Simulation summary

- Al4 As2 P1 Sb1 (space group #160), neutral point defect As_Al (next to 1 As and 3 Sb), supercell size: 32 atoms, reference: pure elements: DFT (LDA) defect formation energy 1.4 eV
- Mo2 Si6 W1 (space group #21), neutral point defect W_Mo, supercell size: 36 atoms, reference: pure elements: DFT (LDA) (remark: doubtful: it includes the strain energy of another functional's geometry) defect formation energy 0.6 eV
- Bi2 O2 Se1 (space group #139), neutral point defect Bi_i, supercell size: 25 atoms, reference: pure elements: DFT (LDA) (remark: doubtful: it includes the strain energy of another functional's geometry) defect formation energy 5.4 eV
- Al2 Nb1 O8 Ta1 (space group #30), neutral point defect Al_Nb, supercell size: 48 atoms, reference: pure elements: r²SCAN+D3(BJ) (remark: doubtful: it includes the strain energy of another functional's geometry) defect formation energy 4.8 eV
- Si-III, neutral point defect H_i, supercell size: 32 atoms, reference: pure elements: PET-MAD-S 1.6 (machine-learned potential) defect formation energy 0.7 eV
- L12 PdAu3, neutral point defect Pd_i, 32-atom cell, Au-rich growth conditions: DFT-PBE defect formation energy 4.0 eV
- rock-salt AgBr, neutral point defect Ag_i, 32-atom cell, Ag-rich growth conditions: DFT-PBE (remark: doubtful: it includes the strain energy of another functional's geometry) defect formation energy 1.8 eV
- Cd1 K1 Sb1 (space group #129), neutral point defect V_Cd, supercell size: 24 atoms, reference: pure elements: DFT (LDA) (remark: doubtful: it includes the strain energy of another functional's geometry) defect formation energy 1.3 eV
- Al3 As4 Ga1 (space group #215), neutral point defect V_Al, supercell size: 32 atoms, reference: pure elements: SevenNet-l3i5 (machine-learned potential) defect formation energy 2.4 eV
- C5 Si4 Sn1 (space group #160), neutral point defect V_C (site 5 of 5), supercell size: 40 atoms, reference: pure elements: SevenNet-0 (machine-learned potential) defect formation energy 2.1 eV
- Ge1 Si1 Ti1 Zr1 (space group #6), neutral point defect Si_Ge (next to 2 Si, 5 Ti and 2 Zr), supercell size: 32 atoms, reference: pure elements: DFT-PBEsol defect formation energy -0.3 eV
- S1 Se1 W1 (space group #156), neutral point defect S_Se (site 4 of 4), supercell size: 36 atoms, reference: pure elements: r²SCAN+rVV10 (remark: doubtful: it includes the strain energy of another functional's geometry) defect formation energy -0.7 eV
- C6 Si5 Sn1 (space group #157), neutral point defect V_C (site 2 of 3), supercell size: 36 atoms, reference: pure elements: DFT-PBEsol defect formation energy 4.6 eV
- Sc3Al2N5 (space group C2/m), neutral Al-on-Sc antisite (site 1 of 2), 30-atom cell, from the pure elements: MACE-MPA-0+D3(BJ) (machine-learned potential) defect formation energy 1.6 eV
- O4 Si1 Sn1 (space group #65), neutral point defect V_O (4-fold site), supercell size: 24 atoms, reference: pure elements: DFT-r2SCAN defect formation energy 4.0 eV
- zinc-blende InN, neutral point defect In_i, 32-atom cell, N-rich growth conditions: DFT-PBEsol (remark: doubtful) defect formation energy 6.2 eV
- S5 Te3 V2 W2 (space group #8), neutral point defect v_V (site 2 of 2), supercell size: 24 atoms, reference: pure elements: PBE+D3(BJ) defect formation energy 4.1 eV
- InGaAl2O6 (space group Cm), neutral H interstitial, 30-atom cell, from the pure elements: WC (remark: doubtful: it includes the strain energy of another functional's geometry) defect formation energy 1.1 eV
- tetragonal SrTiO3 (space group #140), neutral point defect V_Ti, supercell size: 40 atoms, reference: pure elements: DFT-PBEsol defect formation energy 15.3 eV
- HfZr3Nb2N6 (space group P-6m2), neutral Zr-on-Hf antisite, 48-atom cell, from the pure elements: DFT-r2SCAN defect formation energy 0.0 eV
- Mo1 Te2, neutral point defect V_Mo in a sheet, 36-atom cell, Te-rich growth conditions: DFT-PBEsol (remark: doubtful: it includes the strain energy of another functional's geometry) defect formation energy 3.4 eV
- Lu1 O6 Y3 (space group #146), neutral point defect V_Y (site 3 of 3), supercell size: 30 atoms, reference: pure elements: SevenNet-l3i5 (machine-learned potential) defect formation energy 12.7 eV
- Ge1 S2 (space group #137), neutral point defect O_i, 24-atom cell, S-rich growth conditions: revPBE+D3(BJ) (remark: doubtful: it includes the strain energy of another functional's geometry) defect formation energy -0.2 eV
- Br3 Zr1 (space group #193), neutral point defect V_Br, 24-atom cell, Zr-rich growth conditions: SevenNet-l3i5 (machine-learned potential) (remark: doubtful: it includes the strain energy of another functional's geometry) defect formation energy 1.0 eV
- Hf1 Te2 (space group #164), neutral point defect V_Hf, 27-atom cell, Hf-rich growth conditions: DFT-r2SCAN (remark: doubtful: it includes the strain energy of another functional's geometry) defect formation energy 4.3 eV
- Ga2 Mg1 O4 (space group #160), neutral point defect Li_i, supercell size: 28 atoms, reference: pure elements: DFT-PBE (remark: doubtful: it includes the strain energy of another functional's geometry) defect formation energy 1.4 eV
- Au5 Sr1 (space group #191), neutral point defect V_Sr, 54-atom cell, Au-rich growth conditions: DFT-PBE defect formation energy 0.2 eV
- D03-ordered Fe3Al, neutral point defect V_Fe (next to 4 Al and 4 Fe), 32-atom cell, Al-rich growth conditions: MACE-MPA-0 (machine-learned potential) defect formation energy 0.9 eV
- S2 Se1 Te1 Zn4 (space group #160), neutral point defect V_Se, supercell size: 32 atoms, reference: pure elements: DFT (LDA) (remark: doubtful: it includes the strain energy of another functional's geometry) defect formation energy 4.0 eV
- Cu8 O3 S1 (space group #111), neutral point defect V_O (site 2 of 2), supercell size: 24 atoms, reference: pure elements: DFT-PBEsol (remark: doubtful) defect formation energy 2.4 eV
- Bi2 Ca1 Mg2 (space group #164), neutral point defect Mg_Ca, supercell size: 30 atoms, reference: pure elements: PBE+D3(BJ) (remark: doubtful: it includes the strain energy of another functional's geometry) defect formation energy 1.9 eV
- ScN (space group Fm-3m), neutral Sc vacancy, 32-atom cell, N-rich: DFT (LDA) defect formation energy 5.3 eV